| compound | functional | remark | dissociation energy D_0 [eV] |
|---|---|---|---|
| gas-phase elimination of atomic oxygen from LaOCl⁺ yielding LaCl⁺ | ωB97M-V//ωB97X-D3(BJ) | not checked against measurements | 4.36 |
| gas-phase dissociation AlH2(NHtBu)⁺ → AlH(NHtBu) + H⁺ | ωB97M-V//ωB97X-D3(BJ) | not checked against measurements | 8.84 |
| gas-phase dissociation Sn(NMe2)4⁺ → Sn(NMe2)3⁺ + NMe2 | ωB97M-V//ωB97X-D3(BJ) | not checked against measurements | 1.63 |
| the gas-phase dissociation AlCl(NHMe)⁺ → AlCl⁺ + NHMe | ωB97M-V//ωB97X-D3(BJ) | not checked against measurements | 4.19 |